Simulation summary

- La₂GdAl₃Te₆ in P1, triclinic: HSE06 (remark: doubtful: it includes the strain energy of another functional's geometry) energy of mixing from LaAlTe2 and GdAlTe2 in the Pm structure 2.895 meV/atom
- HfZr₂Ti₆CN₂ in Cm, monoclinic: r²SCAN mean distance from Zr to its 2 nearest neighbours 2.338 Å, mean distance from Hf to its 2 nearest neighbours 2.309 Å
- Ag₂CuSbTe₄ in I4̄2m, tetragonal: LDA bulk modulus 54 GPa
- CaPtPb₂O₆ in Cmmm, orthorhombic: LDA volume 14.0 Å³ per atom